First-principles data

At the r2SCAN+rVV10 level, YPS4 (#2) shows a layer thickness d (between outermost atomic centres) of 5.23 Å, a center-to-center distance between adjacent layers in the bulk of 6.84 Å and a shortest interlayer contact distance d_min of 3.57 Å.
According to r2SCAN meta-GGA, a neutral vacant S site in vasilite (Pd16S7) (6b lattice site, (x, y, z) = (0, 0.5, 0.5), S-rich chemical potential limit) has an energy of formation of 2.77 eV.
According to r2SCAN+rVV10 with HSE06 band edges, a P antisite on the As site in Ca8AsP3I4 (#166) (at the allowed chemical potentials that minimize its formation energy) has a ΔHf (EF = E_VBM + Eg/2) of 0.01 eV.
According to r2SCAN with HSE06 band edges, Ge on Ga's site in ZnGa2GeN4 (I-42m) (in equilibrium with the phases into which the crystal would decompose) has a formation energy at the VBM for charge state +1 of -1.65 eV and a formation energy at the VBM for charge state 0 of 1.31 eV.